First-principles data

compound & system & theory & remark & ΔG‡(25 °C, largest rise from reactants or any earlier minimum) [kJ mol⁻¹] \\
\hline
the aqueous cleavage of the Si-Si bond of Si(SiH3)2(OH)-SiH3 (a cluster model of silicon) by water & 6 further explicit waters, in pure water, an alternative to the lowest path found, associative path & r2SCAN-D4/SMD//B3LYP-D4 & this method missed its lab check & 97.7 \\
aqueous Si(OSiH₃)₂F-OSiH₃ + HF reaction (Si–O cleavage, SiO₂ cluster model) & extra explicit waters: 3, etchant: 1 M, mechanism: associative, path: alternative to the lowest found & ωB97M-V/SMD//B3LYP-D4 & this method missed its lab check & 45.2 \\